Calculated properties

1. Au₂AsPS₈ (space group P-4): DFT-r2SCAN electron effective mass 1.29 m_e
2. LiCuZnHfS4 (space group P222), -1% uniaxial strain along [010]: DFT-PBEsol electron effective mass 0.49 m_e
3. Fr₂TiH₆ (space group P-3m1): DFT-r2SCAN (remark: doubtful) electron effective mass 2.79 m_e
4. C34H44 (space group P-1), at 4.5 GPa: r2SCAN+rVV10 electron effective mass 1.86 m_e
5. Rb2Al2BiAsH2 (space group Pm), -2.4% uniaxial strain along [010], other dimensions held: DFT-r2SCAN electron effective mass 0.16 m_e
6. Cs₃LiPd₂H₄ (space group Amm2): DFT-PBEsol electron effective mass 0.33 m_e
7. chalcopyrite magnesium germanium arsenide, under biaxial strain of +2.4% in the (100) plane: TASK electron effective mass 0.17 m_e
8. CdZn₇Te₈ (space group P3m1): DFT-PBEsol electron effective mass 0.08 m_e
9. indium monosulfide (InS) (space group Pnnm), -3% uniaxial deformation along [100]: DFT-HSE06 electron effective mass 0.39 m_e [experimental value: unstrained InS (orthorhombic, Pnnm): electron mass 0.4 m_e]
10. In3GaAl2Sb6 (space group Pmm2): DFT-r2SCAN electron effective mass 0.04 m_e
11. Sr₃Ga₂O₆ (space group R-3c): DFT-PBEsol electron effective mass 0.42 m_e
12. C₅FeO₅ (space group C2/c), under biaxial strain of -2.4% in the (100) plane: r2SCAN+D3(BJ) electron effective mass 3.66 m_e
13. SnGeSi₆ (space group I-4), under biaxial strain of +1.2% in the (100) plane: DFT-PBEsol (remark: doubtful: the gap is so narrow that the bands may be inverted) electron effective mass 0.26 m_e
14. Al₂B₄As₃PSb₂ (space group Cm), -3% uniaxial deformation along [010]: DFT-r2SCAN electron effective mass 0.30 m_e
15. NaNCO (space group Cm), on the lattice of AgNCO: rVV10 electron effective mass 0.67 m_e
16. ZnO (space group P3m1), +2.4% biaxial strain in the (0001) plane: TASK electron effective mass 0.25 m_e [experimental value: unstrained ZnO (hexagonal (C6v), P63mc): electron mass 0.28 m_e (single crystal)]
17. YLuLa₂O₆ (space group P-3m1): DFT-PBEsol electron effective mass 0.48 m_e
18. In3Al2P4As (space group R3m): DFT-r2SCAN (remark: doubtful) electron effective mass 0.12 m_e
19. GaAlPAs (space group P3m1), under biaxial strain of -1.5% in the (0001) plane: DFT-PBEsol electron effective mass 0.25 m_e
20. C₅H₅N₃S (space group P-1): r2SCAN+D3(BJ) electron effective mass 2.43 m_e
21. C₄H₄Cl₂ (space group P-1), at 6 GPa: rSCAN electron effective mass 0.76 m_e
22. Zn₆Hg₂S₆TeSe (space group Imm2), under biaxial strain of +0.8% in the (001) plane: DFT-HSE06 electron effective mass 0.15 m_e
23. MgHgZnS3 (space group P3m1): DFT-PBEsol electron effective mass 0.13 m_e
24. NaSbTe₂ (space group Amm2), 50% unlike-species pairs, P1 ordering: DFT-PBEsol (remark: doubtful: the gap is so narrow that the bands may be inverted) electron effective mass 0.09 m_e
25. indium monoxide (InO) (space group P4₁2₁2): DFT (LDA) electron effective mass 0.67 m_e
26. RbLi₃Ga₄H₄ (space group Pm): DFT-r2SCAN (remark: doubtful) electron effective mass 0.41 m_e
27. PbMgS2 (space group P3m1), at 2 GPa: GLLB-SC electron effective mass 0.58 m_e
28. La₅AgS₈ (space group I-4), under biaxial strain of +0.8% in the (100) plane: DFT-r2SCAN electron effective mass 0.84 m_e
29. Mg₂HgCdSe₄ (space group P3m1): WC electron effective mass 0.07 m_e
30. Pb₂CdBeS₄ (space group P3m1): WC electron effective mass 0.90 m_e
31. AgH₄WNS₄ (space group I-4): DFT (LDA) electron effective mass 2.18 m_e
32. sulfur (S) (space group P2₁/c), (010)-plane biaxial strain: +2%, cell clamped out of plane: rev-vdW-DF2 (remark: doubtful) electron effective mass 1.68 m_e